With SevenNet-l3i5 (machine-learned potential), we obtain for ordered Cs$_{0.5}$Rb$_{0.5}$O (C222$_{1}$, orthorhombic) (ordered C2 structure with 75% unlike-atom pairs) an energy difference ΔE with respect to the C2/c ordered configuration of 0.030 meV per atom.